Simulation summary

compound, symmetry, functional, remark, result
CuSe₂ (001)/Cu₃Al (001), -, r2SCAN+rVV10, -, W_sep 1.83 J m-2; minimum atom–atom distance between film and substrate 2.37 Å; junction contact potential 0.710 eV
PbTe (100)/PbS (100), -, r2SCAN+rVV10, -, W_sep 0.438 J m-2; minimum atom–atom distance between film and substrate 3.32 Å; interface dipole Δ 0.176 eV
Al (111)/La₂O₂S (011̄1), -, r2SCAN+rVV10, -, minimum atom–atom distance between film and substrate 1.85 Å; interface dipole Δ 1.62 eV
Ho₂O₂Se (011̄1) on TlF₃ (010), -, r2SCAN+rVV10 with HSE06 band edges, 4f levels left out, hole barrier from Ho₂O₂Se into TlF₃ 3.90 eV; electron barrier from TlF₃ into Ho₂O₂Se 3.62 eV
MgV₂O₆ (001)/Si (110), -, r2SCAN+rVV10, -, W_sep 0.803 J m-2; minimum atom–atom distance between film and substrate 1.73 Å; interface dipole Δ -0.237 eV
Pnnm CrB4(101) on Pnma BaCO3(101), -, r2SCAN+rVV10, -, minimum atom–atom distance between film and substrate 1.53 Å; interface dipole Δ 2.39 eV
AgInTe₂ (001)/Ag₂SiS₃ (001), -, r2SCAN+rVV10, -, W_sep 0.373 J m-2; minimum atom–atom distance between film and substrate 2.55 Å; interface dipole Δ 0.358 eV
junction between GaSb and In₀.₃₁₂₅Al₀.₆₈₇₅As₀.₄₃₇₅Sb₀.₅₆₂₅ grown on GaSb(001), -, HSE06 + spin-orbit coupling, -, electron barrier from GaSb into In₀.₃₁₂₅Al₀.₆₈₇₅As₀.₄₃₇₅Sb₀.₅₆₂₅ 0.209 eV; hole barrier from GaSb into In₀.₃₁₂₅Al₀.₆₈₇₅As₀.₄₃₇₅Sb₀.₅₆₂₅ 0.479 eV; computed band gap of GaSb 0.589 eV; computed band gap of In₀.₃₁₂₅Al₀.₆₈₇₅As₀.₄₃₇₅Sb₀.₅₆₂₅ 1.28 eV
P4/mmm TiAl(101) on P21/c Ag2SiS3(001), -, r2SCAN+rVV10, -, minimum atom–atom distance between film and substrate 2.29 Å; interface dipole Δ 0.193 eV
PbSe (111) on Sb₂Te₃ (0001), -, r2SCAN+rVV10 with HSE06 band edges, -, hole barrier from PbSe into Sb₂Te₃ 0.571 eV; electron barrier from Sb₂Te₃ into PbSe 0.670 eV
monoclinic ordered BeSnSb₀.₅P₁.₅, "C2, #5", "HSE06 with spin-orbit coupling where it matters, over all directions", -, electron effective mass 0.41 m_0
RbLaO₂ (101̄4) on RbH (100), -, r2SCAN+rVV10 with HSE06 band edges, -, hole barrier from RbLaO₂ into RbH -0.290 eV; electron barrier from RbH into RbLaO₂ 0.554 eV
"NaScO₂ (101̄4) on SnO₂ (100), fit 3", -, r2SCAN+rVV10 with HSE06 band edges, -, hole barrier from NaScO₂ into SnO₂ 1.27 eV; electron barrier from SnO₂ into NaScO₂ 4.21 eV
GdAlO₃ (100) on ferroelectric orthorhombic HfO₂ (110), -, r2SCAN+rVV10 with HSE06 band edges, 4f levels left out, hole barrier from GdAlO₃ into HfO₂ -0.253 eV; electron barrier from HfO₂ into GdAlO₃ 0.543 eV
Pm-3n W(110) on P2/c Lu2WO6(001), -, r2SCAN+rVV10 with HSE06 band edges, this method failed a lab check: a barrier's change between two metals on one substrate, Schottky barrier height for electrons 1.08 eV; Schottky barrier height for holes 3.66 eV
TiN (001)/HfN (001) (rock salt structure) interface, -, r2SCAN+rVV10, -, W_sep 1.61 J m-2; W_adh (upper limit 2 × metal surface energy) 1.61 J m-2; contact angle (CA) 95.7 deg; interface spacing 2.49 Å